Crystal  System  Functional  Remark  Result
polar orthorhombic HfO2 (space group 29) with cation-site Y at 6.25% and compensating O vacancies on 1.56% of the O sublattice  (111) film at -3% biaxial strain, one quasi-random Hf30Y2O63 cell  r²SCAN+rVV10  -  average transverse effective charge Z*_T of Y 3.98 e; average transverse effective charge Z*_T of Hf 5.17 e; average transverse effective charge Z*_T of O -2.59 e
amorphous Si3N4 with 4.3 NH2 and 4.3 NH per nm²  reaction Ru(tmm)(CO)3 → RuC7H6O3(NH2)* (in which the surface's Si-N bond parts, with what it took from the surface in brackets; Ru(tmm)(CO)3 = tricarbonyl(trimethylenemethane)ruthenium), 1.16 nm² cell, gas at 10 Pa  transition-state theory on r²SCAN+rVV10  this method missed its lab check on sticking probabilities; its edge-sharing tetrahedra may be unusually reactive; one patch of a glass that a learned potential made; the slab has a lower form; with estimated vibrations  base-10 logarithm of the Arrhenius A factor for reaction from the adsorbed precursor state in s⁻¹ at 250 °C 10.8; log10 of the forward rate constant from the adsorbed state (s⁻¹) at 250 °C -5.0
Cl adatom on Si-terminated NiSi2(111) (fluorite structure), one per surface cell  cut with its top layer 0.78 Å above the next (Ni) layer, 151 Å² surface cell  r2SCAN meta-GGA  not checked against measurements  k∥-conserving fraction of electron reflection 0.93; R_inter (fraction of electrons reflected into another band) 0.25
amorphous In-Zn oxide (In:Zn = 1:5)  O atom (neighbours Zn at 1.94 Å (which has 3 O), Zn at 2.00 Å (4 O), Zn at 2.00 Å (4 O), Zn at 2.09 Å (4 O); 2.35 Å from the defect) at an O vacancy (charge +2; the missing O was bonded to 4 Zn; nearest metals Zn at 2.0 Å, Zn at 2.4 Å, Zn at 2.4 Å, Zn at 2.5 Å and Zn at 3.2 Å)  HSE06 ΔSCF on r²SCAN geometries  not checked against measurements; a learned potential made the glass; includes a lasting rearrangement of the glass; without the cell's charged background, about 0.2 eV higher per unit of positive charge  ΔE_B(O 1s) with respect to the pristine-film O average 0.46 eV